C on O's site next to Ga on Zr's site in monoclinic ZrO2 (space group P21/c) (charge +3, at a 3-fold site of O, C1 symmetry) was studied in PBEsol at r²SCAN's lattice, where its ⟨d(C–O)⟩ over 2 O neighbors of the defect C equals 1.276 Å.
C on Si's site next to interstitial Cu in alpha-quartz SiO2 (space group P3221) (charge 0, C1 symmetry) was studied in HSE06 at r²SCAN's lattice, where its ⟨d(C–O)⟩ over 2 O neighbors of the defect C equals 1.279 Å.
Within RPBE at r²SCAN's lattice, C_O-Mg_Hf in ferroelectric orthorhombic hafnium(IV) oxide (charge +2, at a 3-fold site of O, C1 symmetry) is found to have a ⟨d(C–O)⟩ over 2 O neighbors of the defect C of 1.321 Å.